Crystal, Symmetry, System, Functional, μ(Rh) in the lowest-energy state [Bohr magnetons], Relaxation volume in the lowest-energy state [Å³], Shortest Rh–Hf interatomic distance in the most stable configuration [angstrom]
hafnium metal, "P6₃/mmc, No. 194", "vacancy-assisted rhodium migration, Hf-site substitutional–vacancy pair, vacancy also on the Hf site", r2SCAN, 0, -15.4, 2.62